DFT results

F-terminated m-ZrO2(-111) (18.0 F nm⁻²), ligand transfer F* + Zn(CH3)2 → CH3* + ZnF(CH3), which hands CH3 to a top Zr atom (originally bonded to 5 F and 3 O), surface unit cell of 1.33 nm²
functional: r2SCAN+rVV10
remark: the starting site has a lower form; the surface is metastable, as it has a lower form
product-state length of the new C-Zr bond: 2.20 Å